When Li/Nb co-substituted wurtzite GaN with cation-site fractions of 16.7% Li and 16.7% Nb (fully relaxed, single Ga32Li8Nb8N48 SQS) is calculated with r2SCAN+rVV10 (remark: the gap is narrow, which makes responses unsure), the effective polar phonon frequency (perpendicular to c) is 487 cm-1 and the effective polar phonon frequency (along c) is 399 cm-1.

When [Sn(H2PO4)(H2O)4]+ in water (roughly square pyramidal, singlet, ligand bound by 1 phosphoryl O, protonated at phosphoryl O ×2; ligand, in any protonation state: phosphate) is calculated with ωB97M-V/SMD//B3LYP-D4 with no outer waters, the intrinsic atomic orbital charge on Sn is 1.20 e, the intrinsic atomic orbital charge on the H2PO4 ligand is -0.61 e, the mean intrinsic atomic orbital charge per water ligand is 0.10 e and the intrinsic atomic orbital charge on the most positive H is 0.442 e.

We ran non-spin-polarized r2SCAN+rVV10//rev-vdW-DF2 in VASP on dissociation of adsorbed cyclo[CH2CH2CH2CH2CHCH] into cyclo[CH2CH2CH2CHCHCH]* and H* on Ru(10-11) (remark: the same calculation in rev-vdW-DF2 missed its lab check; these minima needn't be the lowest) and found that its forward barrier from the local minimum just before the transition state is 0.041 eV and its reverse barrier from the local minimum just after the transition state is 0.529 eV.

We ran HSE06 on r2SCAN geometries on an O atom (bonded to 1 Ga and 2 Zn; 3.84 Å from the defect) at an O vacancy (charge 0; the missing O was bonded to 2 In and 2 Zn; nearest metals Zn at 1.7 Å, In at 1.7 Å, In at 2.3 Å, Zn at 3.0 Å and Ga at 3.5 Å) in a-In–Ga–Zn–O with cation ratio In:Ga:Zn = 1:1:2 (remark: such values missed their lab check; a learned potential made the glass; the structure isn't a minimum in HSE06) and found that its quadrupole coupling C_Q of ¹⁷O is 4.52 MHz.

When gaseous Mo(cod)(CO)⁻ (doublet, anion of: carbonyl(1,5-cyclooctadiene)molybdenum) is calculated with B2GP-PLYP-D3(BJ)//ωB97X-D3(BJ) (remark: spin-contaminated), the electronic energy of the quartet relative to the doublet is 0.56 eV.

We ran r2SCAN on polar o-ZrO2 with 6.25% of the cations replaced by Si ((111) layer biaxially strained by -1%, one Zr30Si2O64 quasirandom cell, no configurational averaging) (remark: not checked against measurements; the polar phase is strongly distorted) and found that its mean static permittivity (at fixed strain) is 27.9, its static permittivity normal to the film (at fixed strain) is 29.0, its mean optical permittivity is 4.90, its static permittivity along the long axis a (at fixed strain) is 19.7, its static permittivity along b (at fixed strain) is 30.0 and its static permittivity along the polar axis c (at fixed strain) is 34.2.

We ran B2GP-PLYP-D3(BJ)//ωB97X-D3(BJ) on the gas-phase ion-pair formation e⁻ + WF5(NEtMe) → WF5⁻ + NEtMe⁺ (rearranged) + e⁻ (remark: not checked against measurements) and found that its thermochemical threshold energy at 0 K is 6.24 eV.

We ran r2SCAN with HSE06 band edges on the Mo interstitial in cubic yttrium oxide (space group Ia-3) (remark: a lower state may be missing; an unsure finite-size correction; a charge may not be stable; such peaks were too low in GaN) and found that its emission peak if radiative (hole capture at charge +2) is 2.04 eV.

When the reaction Ti(N(CH3)2)* → Ti(CH3NCH2)* + H* on Si/Ti-terminated Ti5Si3(0001) is calculated with r2SCAN+rVV10//rev-vdW-DF2 (remark: this method puts whole depositions too far uphill; run without spin, with rev-vdW-DF2's change with spin added; the program warned about an electronic state), the reaction energy (each species adsorbed separately) is -1.66 eV.

We ran r2SCAN+rVV10 on a polar o-phase (Pca21) ZrO2 (001) film with 6 layers of metal ions and vacuum on both sides (1×2 slab, polar c axis, 1 added F⁻ at the positive face and as many F on O sites at the negative face per 53 Å² cell) (remark: not checked against measurements; includes the effect of the field from its faces' net charge) and found that its excess stress per face along the cell's 5.06 Å edge (positive if tensile) is -1.33 N/m, its excess stress per face perpendicular to the cell's 5.06 Å edge (positive if tensile) is 2.70 N/m and its magnitude of the shear excess stress per face along the cell's 5.06 Å edge is 1.00 N/m.

We ran r2SCAN on a free-standing 1.19 nm diameter [100] nanowire of NiSi (space group Pnma) (48 atoms per repeat, as Ni24Si24) and found that its share of the bulk's bonds lost in the ideal cut (bonds of up to 2.72 Å) is 18 % and its share of undercoordinated atoms in the ideal cut is 56 %.

When the (103) surface plane of tetragonal Al3Ti (titanium trialuminide) (space group I4/mmm) (outer planes as cut: Al/Ti/Al/Al at depths of 0.0/0.6/1.1/1.7 Å, axes: 3.8 × 3.8 × 8.6 Å) is calculated with r2SCAN+rVV10//rev-vdW-DF2 (remark: not checked against measurements), the surface energy (at mid-range chemical potentials) is 2.54 J/m².

We ran B3LYP-D4/C-PCM with no outer waters on [Ce(C3H3O4)(H2O)7]²⁺(aq) (capped square antiprismatic, doublet, ligand bound by 2 carboxyl O, protonated at carboxyl O; ligand, in any protonation state: malonate) and found that its highest harmonic wavenumber is 3841 cm-1.

When a Ga atom (bonded to 4 O; 3.93 Å from the defect) at an O vacancy holding one H (charge -1; as H on metal; the missing O was bonded to 3 In and 1 Ga; nearest metals Zn at 1.4 Å, In at 1.8 Å, In at 2.3 Å, Ga at 3.0 Å and Ga at 3.5 Å) in amorphous InGaZnO4 of low density (5.53 g/cm³) is calculated with LAK on r2SCAN geometries (remark: such values missed their lab check; a learned potential made the glass; metals trap two of the electrons, and in HSE06 such forms are almost never as stable as charge +1; includes a lasting rearrangement of the glass), the quadrupole coupling C_Q of ⁷¹Ga is 19.0 MHz.

We ran r2SCAN+rVV10 on a 3-atom Pd cluster on Si(111), with one CH3 on each top Si atom (lowest heaped or upright form) and found that its shortest Pd-Pd distance within the cluster is 2.60 Å, its shortest distance to a surface H atom is 1.91 Å, its net Bader charge on the cluster is -0.11 e, its net Hirshfeld spin moment on the cluster is 0.0 μB and its adhesion energy against the free cluster frozen in this shape (positive if bound) is 1.94 eV.

We ran rev-vdW-DF2//r2SCAN+rVV10 on the reaction La(Me2amd)2* + F* + H(Me2amd)(g) → La(Me2amd)3* + HF(g) (Me2amd = N,N'-dimethylacetamidinate) at a top La atom (originally bonded to 9 F) on LaF3(0001) (1.33 nm² cell) (remark: not checked against measurements; a state may be metastable; crowded by its periodic images) and found that its reaction energy of the ligand's uptake is 2.06 eV.

We ran B2GP-PLYP-D3(BJ)//ωB97X-D3(BJ) on the gas-phase dissociative ionization e⁻ + CuCp(NMe3) → Cu(NMe3)⁺ + Cp + 2 e⁻ (remark: not checked against measurements) and found that its thermochemical threshold energy at 0 K is 8.90 eV.

When the reaction Ge-O + HF → Ge-F + H-O of one molecule with one Ge-O bond in amorphous GeO2 (at one 1.73 Å bond picked for a low transition state, with the attacked Ge bonded to 4 O, and the leaving O to 2 Ge at an angle of 130° to the bond) is calculated with r2SCAN on r2SCAN+rVV10 geometries (remark: barely checked against measurements; a learned potential made the glass; other bonds change too; probably about 0.2 eV too low, to judge by coupled cluster on molecules; the attacked bond doesn't fully break), the transition-state energy (relative to the free gas and the empty glass) is -0.10 eV and the activation barrier (from the molecule's lowest state beside the bond) is 0.41 eV.

When the gas-phase reaction FSO3H⁻ (weakly bound complex) → HOSFO + O⁻ (parent molecule: fluorosulfonic acid) is calculated with ωB97M-V//ωB97X-D3(BJ) (remark: not checked against measurements), the dissociation energy at 0 K is 4.88 eV.

When the reaction O-H* + HfCpCl3 → O-HfCl3* + CpH (HfCpCl3 = trichloro(cyclopentadienyl)hafnium) on OH- and NH-terminated β-Si3N4(0001) (6.0 OH/nm², 6.0 NH/nm²) (1.50 nm² periodic slab model) is calculated with HSE06-D3(BJ)//r2SCAN+rVV10 (remark: r2SCAN+rVV10 missed its lab check on barriers; includes a surface proton's move; the slab has a lower form), the activation barrier (from the adsorbed state) is 1.82 eV.

When Pca2_1 Hf0.5Zr0.5O2:(La,Sc) with 3.12% La and 3.12% Sc on the cation sublattice and 1.56% charge-compensating V_O on the O sublattice (fully relaxed, single Hf15Zr15LaScO63 SQS) is calculated with LDA (remark: not checked against measurements), the Hill bulk modulus is 219 GPa and the Hill shear modulus is 107 GPa.

We ran PBEsol on tetragonal Ba-Ag-Sn compound BaAg2Sn2 (space group I4/mmm) (r2SCAN lattice parameters and atomic positions) and found that its mean Fermi velocity is 8.70 ×10⁵ m/s.

When the recoil ejection of HCl from the surface of α-quartz SiO2(0001) with 9.7 geminal silanols per nm², then modified (added HCl: 0.7 per nm²) (kick along the outward normal to the group HCl as a whole, which has no covalent bonds to the surface and whose Cl is outermost, 1.44 nm² cell at 0 K) is calculated with r2SCAN (remark: not checked against measurements), the frozen-atom removal energy (to take neutral HCl far away with every atom frozen) is 0.55 eV.

When an O atom (bonded to 4 In at 2.10 to 2.50 Å) in amorphous In-Zn mixed oxide with a molar In-to-Zn ratio of 5:1 (defect-free quenched configuration #1) is calculated with r2SCAN (remark: such values missed their lab check; a learned potential made the glass), the quadrupole coupling C_Q of ¹⁷O is 2.88 MHz and the field-gradient asymmetry η is 0.52.

When the reaction Mo(HN(CH3)2)(NH)* → Mo(NH)* + HN(CH3)2* on Mo/N-terminated β-Mo2N(001) is calculated with optB88-vdW//rev-vdW-DF2 (remark: the same calculation in rev-vdW-DF2 missed its lab check), the activation barrier from the adsorbed reactant is 1.20 eV.

We ran r2SCAN + defect scattering theory on off-center Co on Sc's site in Al3Sc (space group Pm-3m) (remark: not checked against measurements; it's magnetic in only some functionals) and found that its residual resistivity in the dilute limit is 26.0 μΩ cm per at.%.

When aqueous [Ga(C2H3N3)(OH)(H2O)4]²⁺ (octahedral, singlet, ligand bound by 1 ring N, protonated at ring N; ligand, in any protonation state: 1,2,4-triazole) is calculated with ωB97M-V/SMD//B3LYP-D4 with no outer waters, the HOMO energy is -10.880 eV, the LUMO energy (may be a diffuse state) is 0.296 eV, the continuum solvation energy is -872.3 kJ/mol and the dipole moment (about the center of mass) is 4.91 D.

We ran r2SCAN+rVV10 on the Ga2Se3 analogue of monolayer α-In2Se3 (at -1% biaxial strain, uniform polarization reversal at fixed lattice, starting with the fourfold metal below and sixfold above, s is the path length over all atoms) (remark: not checked against measurements) and found that its energy relative to the start at s = 0.32 Å is 6.1 meV per 5-atom cell, its energy relative to the start at s = 0.66 Å is 21.7 meV per 5-atom cell, its energy relative to the start at s = 0.99 Å is 40.7 meV per 5-atom cell, its energy relative to the start at s = 1.25 Å is 50.8 meV per 5-atom cell, its energy relative to the start at s = 1.63 Å is 55.5 meV per 5-atom cell and its energy relative to the start at s = 1.95 Å is 54.6 meV per 5-atom cell.

We ran ωB97M-V//PBE0-D3(BJ) on the gas-phase reaction WOF4(NH3) → WOF4 + NH3 (remark: this method missed its lab check) and found that its bond dissociation enthalpy at 298 K is 104.1 kJ/mol, its Gibbs energy of reaction at 298 K and 1 bar is 62 kJ/mol, its Gibbs energy of reaction at 500 K and 1 bar is 32 kJ/mol and its Gibbs energy of reaction at 700 K and 1 bar is 4 kJ/mol.

When the vacancy-H pair (v_Ga–H_i) in wurtzite gallium nitride (total spin moment of 1 μB in the -1 charge state and 0 μB in the -2 charge state) is calculated with DD-r2SCAN (remark: such values missed their lab check), the vertical emission energy if radiative (electron capture at charge -1) is 0.97 eV, the vertical photoionization energy (electron release from charge -2) is 2.26 eV, the vertical emission energy if radiative (hole capture at charge -2) is 1.43 eV and the vertical photoionization energy (hole release from charge -1) is 2.72 eV.

We ran HSE06 on Ge-site K in alpha-germanium telluride (space group R3m) (remark: this method missed its lab check) and found that its highest stable charge is 0.00 e and its lowest stable charge is -1 e.

We ran scalar-relativistic r2SCAN on a two-atom system of uncharged V and La in free space (for the lowest-energy unrestricted determinant found) and found that its expectation value of S² (2.2 Å apart) is 2.44.